Simulation summary

RPBE predicts that Rh_ads on Si-terminated B20-RhSi(110) (ideal cut, lowest-energy termination) (remark: the same calculation in r2SCAN missed its lab check on pure metals' adatoms; uses lower magnetic states in which it wasn't relaxed) has a migration barrier parallel to [001] of 0.67 eV, a sum of formation and migration energies for diffusion along [001], stoichiometric composition at 300 °C of 1.64 eV and a migration energy in the [001] direction referenced to the lowest metastable state on the path of 0.40 eV.
DFT-r2SCAN gives Sb migration by the interstitial mechanism in C in Fd-3m (path: the lowest for long-range travel, charge 0) a barrier height for migration of 5.91 eV.
DFT-PBEsol gives migration of the $\mathrm{Cr_{Ti}}$–$\mathrm{Va_{Ti}}$ pair in C54 TiSi$_2$ in Fddd (path: the lowest for long-range travel along one line) (remark: not checked against measurements) a barrier height for migration of 4.01 eV.
PBEsol on r²SCAN geometries predicts that Co diffusion by exchange with a vacancy in TaSi$_2$ in P6$_2$22 (on Ta's site, paired with a vacancy of Ta) (remark: not checked against measurements; an upper bound; a lower path may be missing; activation energies built on it missed their lab check) has an E$_m$ along [001] of 5.28 eV, an upper bound on the migration barrier for three-dimensional diffusion of 5.50 eV and a highest transition-state energy among the impurity hops, referenced to the ground-state impurity–vacancy complex of 3.10 eV.
HSE06 on r²SCAN geometries predicts that Si diffusion by exchange with a vacancy in ZrN in Fm-3m (on Zr's site, paired with a vacancy of Zr) (remark: not checked against measurements; a hybrid on so coarse a k-mesh is unreliable in a metal; activation energies built on it missed their lab check) has an E$_m$ (3D) of 3.94 eV.
RPBE predicts that Zr migration by the vacancy mechanism in Cu in Fm-3m (path: the lowest for long-range travel, on Cu's site, paired with a vacancy of Cu) has a barrier height for migration of 0.69 eV.
RPBE predicts that the Al adatom on Ca-terminated C15 Al2Ca(111) (top atoms shifted to the lowest form found in the cut's own cell) (remark: the same calculation in r2SCAN missed its lab check on pure metals' adatoms; uses lower magnetic states in which it wasn't relaxed; this form of the face wouldn't be stable in equilibrium) has a barrier height for migration of 0.64 eV and a total activation energy of diffusion (E$_{form}$ + E$_{mig}$), stoichiometric crystal at 300 °C of 1.46 eV.
RPBE on r²SCAN geometries predicts that Co diffusion by exchange with a vacancy in HfN in Fm-3m (on Hf's site, paired with a vacancy of Hf) (remark: not checked against measurements; activation energies built on it missed their lab check) has an E$_m$ (3D) of 2.90 eV and a highest transition-state energy among the impurity hops, referenced to the ground-state impurity–vacancy complex of 2.90 eV.